Simulation summary

With HSE06 on HSE06+D3(BJ) geometries, we obtain for an O atom (bonded to 4 Al at 1.83 to 2.14 Å; 4.3 Å into the amorphous Al2O3 from the interface) in a stack of a-Al2O3/1L-MoS2 heterostructure (remark: one small model of the interface) an IAO-derived net atomic charge q(O) in the ground state of -0.88 e.

Calculations on an O atom (bonded to 2 Al at 1.68 Å with an angle of 119°; 2.0 Å into the amorphous Al2O3 from the interface) in a stack of a-Al2O3/1L-WSe2 heterostructure with HSE06 on HSE06+D3(BJ) geometries (remark: one small model of the interface) yield an IAO-derived net atomic charge q(O) in the ground state of -0.94 e.

With HSE, we obtain for an O atom (bonded to 1 Zr at 1.89 Å and 1 Hf at 1.94 Å with an angle of 124°; 5.1 Å from the defect's centre; 0.1 Å into the orthorhombic Hf0.5Zr0.5O2 from the interface) at an O vacancy (charge 0; 0.7 Å into the amorphous SiO2 from the interface) in a stack of interface model of orthorhombic Hf0.5Zr0.5O2(100) on a-SiO2 (remark: one small model of the interface; the alloy is an ordered stand-in; atoms move off their sites) an IAO-derived net atomic charge q(O) in the ground state of -0.66 e.

With HSE, we obtain for an O atom (bonded to 3 Si at 1.76 to 1.84 Å; 2.8 Å from the defect's centre; 2.9 Å into the amorphous SiO2 from the interface at the Ga face (0001) of GaN) at an O vacancy (charge +2; 4.4 Å into the amorphous SiO2 from the interface at the Ga face (0001) of GaN) in a stack of SiO2 on the polar planes of GaN (remark: one small model of the interface; includes a wider rearrangement of the stack; atoms move off their sites; the defect has rebonded away from its first site) an IAO-derived net atomic charge q(O) in the ground state of -0.83 e.

Calculations on an O atom (bonded to 2 Al at 1.79 to 1.89 Å and 1 Zn at 1.90 Å; 2.9 Å from the defect's centre; 0.1 Å into the amorphous InGaZn4O7 from the interface) at C on O's site with added H (charge +3; 1.8 Å into the amorphous InGaZn4O7 from the interface) in a stack of Al2O3 on InGaZn4O7 (both amorphous) with HSE (remark: one small model of the interface; includes a wider rearrangement of the stack; a lower structure may be missing) yield an IAO-derived net atomic charge q(O) in the ground state of -1.01 e.

With HSE, we obtain for an O atom (bonded to 2 Zr at 1.93 to 1.95 Å with an angle of 155°; 0.7 Å into the monoclinic ZrO2 from the interface) in a stack of monoclinic ZrO2(001) on amorphous SiO2 (remark: one small model of the interface) an IAO-derived net atomic charge q(O) in the ground state of -0.69 e.

With HSE, we obtain for an O atom (bonded to 1 Si at 1.61 Å and 1 Sb at 1.96 Å with an angle of 151°; bonded to the added Sb; 0.1 Å into the amorphous SiO2 from the Si0.75Ge0.25/SiO2 interface at the channel's lower face) at a Si dangling bond (backed by two Ge and one O) with Sb in place of the Si (charge 0; at the Si0.75Ge0.25/SiO2 interface at the channel's lower face) in a stack of HfO2/SiO2 on Si0.75Ge0.25(001) pseudomorphically strained to Si (remark: one small model of the interface; the alloy is an ordered stand-in) an IAO-derived net atomic charge q(O) in the ground state of -0.92 e.

With HSE, we obtain for an O atom (bonded to 2 Al at 1.78 to 1.89 Å and 1 Ga at 1.90 Å; 1.4 Å into the amorphous Al2O3 from the interface) in a stack of Al2O3 on InGa3Zn2O8 (both amorphous) (remark: one small model of the interface) an IAO-derived net atomic charge q(O) in the ground state of -0.85 e.